First-principles data

Crystal; Symmetry; Functional; ρ [g/cc]; Energy relative to competing phases [meV per atom]; Crystal binding energy relative to isolated atoms [eV atom⁻¹]; Electronic density of states at the Fermi level N(E_F) [per eV per atom]
Ta4Ni3; P6/mmm; r2SCAN; 14.66; 62; 6.75; 0.90